NaTaO2 (#194); r²SCAN; magnetic moment 0.00 μB per atom
Mg2Ga2SeS4 (P-3m1); r²SCAN+rVV10; bulk elastic modulus 46 GPa